crystal	space group	system	theory	remark	result
CuPtLa$_2$	Amm2	-2.4% biaxial strain parallel to (100)	PBEsol	-	volume 23.8 Å³/atom
Mg$_2$SiTe$_4$	I$\bar{4}$2m	-	PET-MAD-S 1.6 (machine-learned potential)	-	volume 34.7 Å³/atom
Hf2GeN	P63/mmc	-	r2SCAN-L	-	calculated band gap 0.00 eV
PtCoRuW	Pmmm	-	r2SCAN	-	density of states within about 0.2 eV of the Fermi level 0.497 states/eV per atom; mean Fermi velocity 4.429 10⁵ m/s; spin polarisation near the Fermi level 12.57 %; largest spin moment on one atom 1.428 μB
Rh$_2$Ti$_2$AsP	P$\bar{4}$m2	-	optB86b-vdW	-	volume 16.2 Å³/atom
La2Tl2SSe3	P3m1	-	PBEsol	-	lowest optical phonon at the zone centre (negative if imaginary) 32.01 cm⁻¹; mean electronic relative permittivity 7.892; long-wavelength refractive index (mean over directions) 2.809; birefringence (extraordinary less ordinary index) 0.049
Cu₂Al₂SeSTe₂	C2	[010] axis strained uniaxially by -1.5%	r2SCAN	doubtful	mean electronic relative permittivity 7.639; long-wavelength refractive index (mean over directions) 2.764
In$_2$P$_2$S$_2$Te$_5$Se	P1	uniaxial [010] strain of +1%	DD-RSH-CAM	-	calculated smallest direct gap 1.547 eV